Q: What does r2SCAN give for an O atom (bonded to 1 In and 3 Zn at 1.93 to 2.16 Å) in amorphous multicomponent oxide with In, Ga and Zn cations in a mole ratio of 5:1:3 (pristine structure from quench run 4) (remark: such values missed their lab check; a learned potential made the glass)?
A: The quadrupole coupling C_Q of ¹⁷O is -2.32 MHz and the field-gradient asymmetry η is 0.79.

Q: What does PBEsol give for tungsten incorporated on the cobalt sublattice in fluorite-type cobalt disilicide (space group #225) (remark: not checked against measurements)?
A: The lowest principal value of the elastic dipole (positive if it expands the crystal) is 3.6 eV, the middle principal value of the elastic dipole (positive if it expands the crystal) is 16.9 eV and the highest principal value of the elastic dipole (positive if it expands the crystal) is 16.9 eV.

Q: What does harmonic transition-state theory on rev-vdW-DF2 give for the reaction Ru(MeCp)2* → Ru(MeCp)* + (MeCp)* on Ru(0001) (remark: this method missed its lab check on barriers; the saddle is mainly another motion than the bond's breaking)?
A: The log10 of the forward rate constant in s⁻¹ (200 °C) is 0.7, the log10 of the forward rate constant in s⁻¹ (300 °C) is 2.9, the log10 of the forward rate constant in s⁻¹ (400 °C) is 4.4, the log10 of the backward rate constant in s⁻¹ (300 °C, per site at unit coverages) is -17.8 and the log10 of the reaction probability per collision from the gas (300 °C) is -3.0.

Task: estimate the LAK on r2SCAN geometries result for an O atom (bonded to 2 In and 1 Ga; 3.77 Å from the defect) at interstitial H (charge +1; as a hydroxyl; nearest metals Ga at 2.4 Å, Zn at 2.5 Å, In at 2.7 Å, Ga at 2.8 Å and In at 3.1 Å) in amorphous InGaZnO4 (remark: such values missed their lab check; a learned potential made the glass; the sign means little, as η is near 1).
Answer: quadrupole coupling C_Q of ¹⁷O 3.56 MHz

Q: What does r2SCAN give for polar orthorhombic ZrO2 (space group 29) with cation-site Gd at 6.25% and compensating O vacancies on 1.56% of the O sublattice (zero external stress, single Zr30Gd2O63 SQS cell, concerted ferroelectric switching by O migration across the cation layers via Pbcm) (remark: not checked against measurements)?
A: The switching barrier is 155.9 meV per formula unit, the energy of the reversed state relative to the start, with the dopants left in place is 16.1 meV per formula unit and the spontaneous polarization (half the charge switched along c) is 68.6 μC/cm².

Q: What does PBEsol ΔSCF on r2SCAN+rVV10 geometries give for a surface Si atom (bonded to 3 Si, and to Cl of the adsorbate; 0.3 Å below the adsorbate-free surface's top heavy atom) beside reacted ClF3 (split into Cl (on Si) and 3 × F (on Si)) on clean Si(100)-p(2×2) with buckled dimers (θ = 0.85 nm⁻²) (remark: other products may be lower)?
A: The core-level Si 2p3/2 binding energy (from the vacuum level of the adsorbate-free surface, calibrated to one measured line) is 105.09 eV and the core-level Si 2p3/2 binding-energy shift (relative to the substrate's own line) is 0.75 eV.

Task: estimate the harmonic transition-state theory on r2SCAN+rVV10//rev-vdW-DF2 result for surface decomposition of SiCl2F2* to SiClF2* + Cl* on the Si termination of TiSi2(111) in the C54 phase (remark: the same calculation in rev-vdW-DF2 missed its lab check on barriers).
Answer: log10 of the forward rate constant in s⁻¹ (200 °C) 4.7, log10 of the forward rate constant in s⁻¹ (300 °C) 6.0, log10 of the forward rate constant in s⁻¹ (400 °C) 6.9, log10 of the backward rate constant in s⁻¹ (300 °C, per site at unit coverages) 2.0 and log10 of the reaction probability per collision from the gas (300 °C) -7.6

Q: What does PBEsol ΔSCF on r2SCAN+rVV10 geometries give for an S atom (in C2H5S; bonded to C, and to 3 Rh of the surface) of reacted EtSH (split into C2H5S (on Rh) and H (on Rh)) on bare (111)-oriented rhodium surface (θ = 1.01 nm⁻²) (remark: not checked against measurements; other products may be lower)?
A: The core-level S 2p3/2 binding-energy shift (relative to S bonded to H and C in gaseous EtSH, after adding the adsorbate-free surface's work function) is -0.94 eV.

Task: estimate the LAK + Landauer transport result for the Al-terminated θ-CuAl2(110) / 8.2 H atoms per nm² / Al2-terminated θ-CuAl2(110) junction (listed from the bottom up, close-packed rows parallel) (remark: the same calculation in r2SCAN missed its lab check on sharp joins of pure metals; an idealized interface).
Answer: specific resistance 0.721 fΩ m², mean electron reflection probability 38.8 % and Landauer conductance per area 0.5385 ×10¹⁵ S/m²

Q: What does HSE06 give for polar o-HfO2 co-doped on the cation sublattice with Lu (12.5%) and Nb (12.5%) (stress-free, Hf24Lu4Nb4O64 SQS supercell, one configuration) (remark: not checked against measurements)?
A: The mean optical permittivity is 4.53.

Task: estimate the B2GP-PLYP-D3(BJ)//ωB97X-D3(BJ) result for the gas-phase dissociative ionization e⁻ + SiH3(dmp) → SiH3 + dmp⁺ (rearranged) + 2 e⁻ (dmp: 3-dimethylaminopropyl) (remark: not checked against measurements).
Answer: thermochemical threshold energy at 0 K 8.51 eV

Q: What does r2SCAN give for the zinc–hydrogen complex (Zn_{Ga}–H_{i}) in 3C-gallium monophosphide (charge state 0, C_3v symmetry)?
A: The bond length H-P (at the defect, 64-site cell, one k-point) is 1.408 Å and the net spin moment is 0 μB.